Computed values

Within phonons alone in PBEsol, at 300 K, SrMgIn₃ (I4̄m2) is found to have an electron mean free path λ (300 K) of 12.4 nm.
HfTiGa2 (P4/mmm) was studied in phonons alone in PBEsol, at 300 K, where its electron mean free path λ (300 K) equals 5.4 nm.
Within phonons alone in PBEsol, at 300 K, ThIrSn (P6̄2m) is found to have an electron mean free path λ (300 K) of 14.5 nm.
LaRuGeH (P4/nmm) was studied in phonons alone in PBEsol, at 300 K, where its electron mean free path λ (300 K) equals 6.7 nm.
Ti5Sn3O (P63/mcm) was studied in phonons alone in r²SCAN, at 300 K, where its electron mean free path λ (300 K) equals 3.0 nm.
Within phonons alone in PBEsol, at 300 K, Sr₂Hg₂I (P6₃/mmc) is found to have an electron mean free path λ (300 K) of 4.7 nm.
MgPd₅Se (P4/mmm) was studied in phonons alone in PBEsol, at 300 K, where its electron mean free path λ (300 K) equals 13.9 nm.
Within phonons alone in PBEsol, at 300 K, LiLaI₂ (P6̄m2) is found to have an electron mean free path λ (300 K) of 13.1 nm.
LaTiSi₃ (P6₃/mmc) was studied in phonons alone in PBEsol, at 300 K, where its electron mean free path λ (300 K) equals 13.4 nm.
MgIr2Al (Fm-3m) was studied in phonons alone in PBEsol, at 300 K, where its electron mean free path λ (300 K) equals 47.4 nm.
Within phonons alone in r²SCAN, at 300 K, V₆ReGa (Pm3̄) is found to have an electron mean free path λ (300 K) of 3.0 nm.
Within phonons alone in PBEsol, at 300 K, Zr₄C₃Se (R3̄m) is found to have an electron mean free path λ (300 K) of 11.8 nm.